Crystal & Symmetry & Functional & Result \\
\hline
hexagonal ZnO & P6_3mc & r2SCAN & Kurtz–Perry effective second-harmonic generation coefficient d_KP 12.2 pm/V; maximum SHG coefficient d for parallel pump and harmonic polarizations 24.0 pm/V; Miller coefficient 0.299 pm/V \\
monoclinic Cu3GaAl2Se6 & C2 & r2SCAN & Kurtz–Perry effective second-harmonic generation coefficient d_KP 14.8 pm/V; maximum SHG coefficient d for parallel pump and harmonic polarizations 21.4 pm/V; Miller coefficient 0.049 pm/V \\
antarcticite (CaCl2·6H2O) & - & r2SCAN & Kurtz–Perry effective second-harmonic generation coefficient d_KP 0.12 pm/V; maximum SHG coefficient d for parallel pump and harmonic polarizations 0.17 pm/V; Miller coefficient 0.040 pm/V \\
hexagonal ScAl3C3 & P6_3/mmc & r2SCAN & Kurtz–Perry effective second-harmonic generation coefficient d_KP 0.00 pm/V; maximum SHG coefficient d for parallel pump and harmonic polarizations 0.00 pm/V \\
C4H6ClLiN2 & Pca21 & r2SCAN & Kurtz–Perry effective second-harmonic generation coefficient d_KP 0.52 pm/V; maximum SHG coefficient d for parallel pump and harmonic polarizations 0.81 pm/V; Miller coefficient 0.247 pm/V \\
Ba3GeO5 & R3m & r2SCAN & Kurtz–Perry effective second-harmonic generation coefficient d_KP 3.41 pm/V; maximum SHG coefficient d for parallel pump and harmonic polarizations 5.36 pm/V; Miller coefficient 0.248 pm/V \\
ordered inverse spinel Mg2TiO4 & - & r2SCAN & Kurtz–Perry effective second-harmonic generation coefficient d_KP 0.00 pm/V; maximum SHG coefficient d for parallel pump and harmonic polarizations 0.00 pm/V \\
orthorhombic ZnBeTe2 & Pna2_1 & r2SCAN & Kurtz–Perry effective second-harmonic generation coefficient d_KP 15.4 pm/V; maximum SHG coefficient d for parallel pump and harmonic polarizations 34.5 pm/V; Miller coefficient 0.061 pm/V \\
Ba2Cu2O5 & Pna21 & r2SCAN & Kurtz–Perry effective second-harmonic generation coefficient d_KP 14.8 pm/V; maximum SHG coefficient d for parallel pump and harmonic polarizations 34.6 pm/V; Miller coefficient 0.209 pm/V \\
orthorhombic K4BaSi3O9 & Ama2 & r2SCAN & Kurtz–Perry effective second-harmonic generation coefficient d_KP 0.26 pm/V; maximum SHG coefficient d for parallel pump and harmonic polarizations 0.61 pm/V; Miller coefficient 0.068 pm/V \\
cubic In7RhGeO8 & F-43m & r2SCAN & Kurtz–Perry effective second-harmonic generation coefficient d_KP 36.1 pm/V; maximum SHG coefficient d for parallel pump and harmonic polarizations 49.3 pm/V; index of refraction 2.593; Miller coefficient 0.193 pm/V \\
beta-Hg(IO3)2 & - & r2SCAN & Kurtz–Perry effective second-harmonic generation coefficient d_KP 6.33 pm/V; maximum SHG coefficient d for parallel pump and harmonic polarizations 9.31 pm/V; Miller coefficient 0.148 pm/V \\
triclinic AlPSe3S & P1 & r2SCAN & Kurtz–Perry effective second-harmonic generation coefficient d_KP 26.9 pm/V; maximum SHG coefficient d for parallel pump and harmonic polarizations 43.7 pm/V; Miller coefficient 0.244 pm/V \\
cubic WN2 & Fd-3m & r2SCAN & Kurtz–Perry effective second-harmonic generation coefficient d_KP 0.00 pm/V; maximum SHG coefficient d for parallel pump and harmonic polarizations 0.00 pm/V \\
AgBiCr2O8 & I-4 & r2SCAN & Kurtz–Perry effective second-harmonic generation coefficient d_KP 19.2 pm/V; maximum SHG coefficient d for parallel pump and harmonic polarizations 26.3 pm/V; Miller coefficient 0.098 pm/V \\
Pb3Mg3(TeO6)(PO4)2 & P321 & r2SCAN & Kurtz–Perry effective second-harmonic generation coefficient d_KP 3.05 pm/V; maximum SHG coefficient d for parallel pump and harmonic polarizations 4.42 pm/V; Miller coefficient 0.216 pm/V \\
orthorhombic LaHfO2N & I2_12_12_1 & r2SCAN & Kurtz–Perry effective second-harmonic generation coefficient d_KP 6.11 pm/V; maximum SHG coefficient d for parallel pump and harmonic polarizations 8.35 pm/V; Miller coefficient 0.055 pm/V \\
B4 MgSe & - & r2SCAN & Kurtz–Perry effective second-harmonic generation coefficient d_KP 1.44 pm/V; maximum SHG coefficient d for parallel pump and harmonic polarizations 1.55 pm/V; Miller coefficient 0.042 pm/V \\
WMoSe3S & P-6m2 & r2SCAN & Kurtz–Perry effective second-harmonic generation coefficient d_KP 12.9 pm/V; maximum SHG coefficient d for parallel pump and harmonic polarizations 18.7 pm/V; Miller coefficient 0.010 pm/V \\
BiAsN & Cm & r2SCAN & Kurtz–Perry effective second-harmonic generation coefficient d_KP 181 pm/V; maximum SHG coefficient d for parallel pump and harmonic polarizations 262 pm/V; Miller coefficient 0.244 pm/V \\
orthorhombic Ca2Ga2O5 & Ima2 & r2SCAN & Kurtz–Perry effective second-harmonic generation coefficient d_KP 0.90 pm/V; maximum SHG coefficient d for parallel pump and harmonic polarizations 1.27 pm/V; Miller coefficient 0.050 pm/V \\
monoclinic Ga4SnS7 & Pc & r2SCAN & Kurtz–Perry effective second-harmonic generation coefficient d_KP 7.02 pm/V; maximum SHG coefficient d for parallel pump and harmonic polarizations 15.2 pm/V; Miller coefficient 0.074 pm/V \\
orthorhombic Cu2HgSiS4 & Pmn2_1 & r2SCAN & Kurtz–Perry effective second-harmonic generation coefficient d_KP 16.9 pm/V; maximum SHG coefficient d for parallel pump and harmonic polarizations 30.0 pm/V; Miller coefficient 0.048 pm/V \\
rhombohedral YBiSe3 & R3m & r2SCAN & Kurtz–Perry effective second-harmonic generation coefficient d_KP 81.2 pm/V; maximum SHG coefficient d for parallel pump and harmonic polarizations 118 pm/V; Miller coefficient 0.129 pm/V \\